Simulation summary

When Fd-3m LuRh2(110) on Pnma LaCrO3(001) is calculated with r2SCAN+rVV10, the shortest interatomic distance across the interface is 2.10 Å and the interface dipole is 0.138 eV.

We ran r2SCAN+rVV10 with HSE06 band edges on an Ag3Sn (001) contact to SrCaGe (100), lattice match 3 (remark: this method failed a lab check: a barrier's change between two metals on one substrate) and found that its Schottky barrier to the conduction band is 0.685 eV and its Schottky barrier to the valence band is 0.172 eV.